## amorphous In-Ga oxide (In:Ga = 1:2), Ga atom (bonded to 5 O; 2.44 Å from the defect) at an O vacancy holding two H (charge +2; as one H on metal and a hydroxyl; the missing O was bonded to 4 Ga; nearest metals Ga at 1.8 Å, Ga at 2.0 Å, Ga at 2.2 Å, Ga at 2.2 Å and Ga at 3.3 Å)
LAK on r²SCAN geometries results
remark: such values missed their lab check; a learned potential made the glass
quadrupole coupling C_Q of ⁷¹Ga: 18.5 MHz

## am-Ga2O3, Ga atom (bonded to 5 O; to 4 O without the defect; 3.41 Å from the defect) at an O vacancy holding two H (charge 0; as two H on metals; the missing O was bonded to 3 Ga; nearest metals Ga at 1.6 Å, Ga at 1.8 Å, Ga at 2.7 Å, Ga at 2.8 Å and Ga at 3.4 Å)
r2SCAN results
remark: such values missed their lab check; a learned potential made the glass
quadrupole coupling C_Q of ⁷¹Ga: 20.0 MHz
field-gradient asymmetry η: 0.24

## am-InGaZnO4, Ga atom (bonded to 4 O; 2.96 Å from the defect) at an O vacancy (charge 0; the missing O was bonded to 1 In and 2 Ga; nearest metals Ga at 1.9 Å, In at 2.2 Å, Ga at 3.0 Å, In at 3.0 Å and Zn at 3.5 Å)
LAK on r²SCAN geometries results
remark: such values missed their lab check; a learned potential made the glass; includes a lasting rearrangement of the glass
quadrupole coupling C_Q of ⁷¹Ga: -26.6 MHz

## amorphous indium gallium zinc oxide with an atomic ratio of In:Ga:Zn = 1:3:2, Ga atom (bonded to 5 O at 1.85 to 2.10 Å), defect-free, quenched sample 4
r²SCAN with semicore states results
remark: such values missed their lab check; a learned potential made the glass
quadrupole coupling C_Q of ⁷¹Ga: -18.5 MHz